Calculated properties

formula  symmetry  method  remark  bulk-to-shear modulus ratio  P-wave velocity VP [km/s]  transverse sound velocity [km/s]  average sound velocity [km/s]  θD [K]  minimal lattice thermal conductivity (k_min) [W/mK]
W2V2Nb3  C2/m  r2SCAN  metallic, and in good metals electrons carry most of the heat  4.60  4.97  2.04  2.31  272  0.79
SnCdAg2Se2S2  Fmm2  r2SCAN+rVV10  -  4.64  3.68  1.51  1.70  172  0.43